[Sn(HPO4)(OH)3(H2O)2]− in water, octahedral, singlet, ligand bound by 1 phosphoryl O, protonated at phosphoryl O; ligand, in any protonation state: phosphate by ωB97M-V/SMD//B3LYP-D4 with no outer waters => intrinsic atomic orbital charge on Sn 1.96 e, intrinsic atomic orbital charge on the HPO4 ligand -1.42 e, mean intrinsic atomic orbital charge per hydroxide ligand -0.58 e, mean intrinsic atomic orbital charge per water ligand 0.10 e, intrinsic atomic orbital charge on the most positive H 0.432 e
Cu [Fm-3m], Ni-N pair (Ni on Cu's site and interstitial N), 108-site supercell by RPBE on rescaled r²SCAN geometries (remark: not checked against measurements) => binding energy (of the most stable configuration found, positive if they attract) 0.329 eV
B4 zinc(II) oxide, selenium substitutional on oxygen (SeO), net spin 1 μB at charge +1 and 0 μB at charge 0 by HSE06 (remark: from an extrapolated curve; such barriers missed their lab check, and real ones can be far lower) => Marcus capture barrier (electron capture at charge +1) 1.26 eV, classical capture barrier from the configuration-coordinate curves (hole capture at charge 0) 0.02 eV, Marcus capture barrier (hole capture at charge 0) 0.03 eV
chlorinated m-HfO2(-111) with 9.2 Cl/nm², ligand transfer Cl* + Hdmae → dmae* + HCl (dmae = 2-dimethylaminoethoxide), which hands dmae to a top Hf atom (originally bonded to 4 O and 3 Cl), 1.31 nm² cell by transition-state theory on RPBE//r²SCAN+rVV10 (remark: r2SCAN+rVV10 missed its lab check on barriers; a lower path may exist; includes the strain of a crowded layer) => log10 of the rate of crossing the barrier in s⁻¹ (from the gas at 1 Torr, per free site, 150 °C) -16.0, log10 of the rate of crossing the barrier in s⁻¹ (from the gas at 1 Torr, per free site, 250 °C) -13.1, log10 of the rate of crossing the barrier in s⁻¹ (from the gas at 1 Torr, per free site, 350 °C) -11.0
gas-phase ligand exchange Rh(EtCp)(chd) + Al(CH3)3 → Rh(CH3)(chd) + Al(EtCp)(CH3)2, chd: 1,3-cyclohexadiene by ωB97M-V//ωB97X-D3(BJ) (remark: not checked against measurements) => transition-state enthalpy at 298 K (relative to the separated reactants, singlet path, step 1 of 2) 55.1 kJ/mol
fragmentation SiI3N(CH3)2(a) → N(CH3)2(a) + SiI3(a) on (210)-oriented HfSi with silicon termination (axis convention b < c < a) by r²SCAN+rVV10//rev-vdW-DF2 (remark: not checked against measurements; an adsorbate has partly split) => reaction energy (each species adsorbed separately) -0.40 eV
hydroxylated α-Al2O3(0001) with 15.3 bridging OH per nm², reaction O-H* + (O)2Ta(NMe2)3* → (O)3Ta(NMe2)2* + HNMe2 (later ligand exchange; following O-H* + Ta(NMe2)5 → O-Ta(NMe2)4* + HNMe2 and then O-H* + O-Ta(NMe2)4* → (O)2Ta(NMe2)3* + HNMe2; the grafted Ta is bonded to two O and one OH of the surface), 1.37 nm² cell by transition-state theory on RPBE//r²SCAN+rVV10 (remark: r2SCAN+rVV10 missed its lab check on barriers; the products lie above the transition state) => log10 of the rate constant of crossing the barrier in s⁻¹ (100 °C) 8.0, log10 of the rate constant of crossing the barrier in s⁻¹ (200 °C) 8.9, log10 of the rate constant of crossing the barrier in s⁻¹ (300 °C) 9.6, log10 of the rate constant of crossing the barrier in s⁻¹ (400 °C) 10.0
a-InGaZnO (In:Ga:Zn = 1:3:2), In atom (bonded to 5 O; 3.37 Å from the defect) at an O vacancy (charge 0; the missing O was bonded to 1 In and 2 Zn; nearest metals Zn at 1.8 Å, In at 1.8 Å, Zn at 1.8 Å, In at 3.4 Å and In at 3.4 Å) by HSE06 on r²SCAN geometries (remark: such values missed their lab check, which had only other elements; a learned potential made the glass) => quadrupole coupling C_Q of ¹¹⁵In -235 MHz
3C-carborundum [F-43m, No. 216], magnesium substitutional on silicon (MgSi), net spin 1 μB at charge -1 and 0 μB at charge -2 by HSE06 => transition level above valence band (-1/-2) 1.26 eV, transition level below conduction band (-1/-2) 0.97 eV
the reaction Rh(acac)(CO)2* → Rh(CH3C(O)CHC(CH2)O)(CO)2* + H* on Rh(211) precovered with 11.2 B per nm², 1.78 nm² cell, acac: acetylacetonate by harmonic transition-state theory on RPBE//rev-vdW-DF2 (remark: the surface itself rearranges; may be too fast, as any rise to the separated fragments isn't counted) => log10 of the forward rate constant in s⁻¹ (200 °C) 4.2, log10 of the forward rate constant in s⁻¹ (300 °C) 5.6, log10 of the forward rate constant in s⁻¹ (400 °C) 6.6
CuAu-I ordered In0.5Ga0.5As, rhenium substitutional on gallium (ReGa), an ordered alloy, in its lowest form at each charge by r²SCAN (remark: not checked against measurements) => relaxation volume (charge 0) -1.4 Å³, slope of the formation energy with tensile biaxial strain in the (001) plane (charge 0) 10 meV/%, slope of the formation energy with tensile strain under uniaxial stress along [100] of the tetragonal cell (charge 0) 5 meV/%
V_O + 2H defect close to the interface of SiO2 on the polar faces of GaN, 1.4 Å into the amorphous SiO2 from interface 2, the N face, (000-1), of GaN against SiO2 by HSE06 (remark: one site in one model; includes a wider rearrangement of the stack; the passivant doesn't stay bonded at the defect; a nearby site is lower; a lower state of another sort isn't counted; not checked against measurements) => binding energy (positive if bound) relative to 2 free H atoms (Fermi level at the VBM of GaN) 6.72 eV
adsorbed Na monomer on ML 1T-PtSe2 by transition-state theory on r²SCAN+rVV10 (remark: this method missed its lab check on barriers; may depend on the cell and k-mesh; only a scale, as the barrier is under 3 kT) => rate per path of hopping in the easiest direction (250 °C) 2.1e+11 s⁻¹, rate per path of hopping in the easiest direction (400 °C) 3.6e+11 s⁻¹
[Zn(C6H5N3)(H2O)5]²⁺ + C6H5N3 ⇌ [Zn(C6H5N3)2(H2O)4]²⁺ + H2O in water, ligand, in any protonation state: benzotriazole by PBE0-D3(BJ)/SMD//B3LYP-D4 with no outer waters (remark: the same calculation in ωB97M-V/SMD missed its lab check; the method's mean absolute error on like measurements is 10.0 log units) => log10 of the binding constant at 25 °C 1.2
bulk InN (P63mc) in which sulfur occupies 6.25% of the nitrogen positions (impurity density 2.0×10²¹ cm⁻³), periodic array of neutral dopants, at the undoped r2SCAN lattice by r²SCAN (remark: not checked against measurements) => mean linear lattice strain if the cell were freed 1.242 %, lattice strain along c if the cell were freed 1.606 %, lattice strain perpendicular to c if the cell were freed 1.060 %, linear lattice strain per dopant density 6.20 Å³
reaction Al(N(CH3)2)(acac)* → Al(N(CH3)2)* + acac* on Al/Cu-terminated θ-CuAl2(101), acac: acetylacetonate by RPBE//rev-vdW-DF2 (remark: DFT didn't follow the whole path) => activation barrier from the adsorbed reactant 1.19 eV